- model 3 of the SiO2/Si(001) interface, Si atom (bonded to 2 O at 1.62 to 1.85 Å and 2 Si at 2.34 to 2.38 Å; 4.3 Å from the defect's centre; 0.8 Å into the Si from the interface) at a Si vacancy (charge +1; spin moment 1 μB; 0.6 Å into the Si from the interface) in a stack: HSE06 ΔSCF (remark: atoms' shifts narrowly missed their lab check; one small model of the interface; the mean of any spin-split line; includes a wider rearrangement of the stack; atoms move off their sites; not converged with the cell's size; the frozen core made Si's shifts 12% too large in test molecules) ΔEB(Si 2p) relative to the same atom in the defect-free system 0.79 eV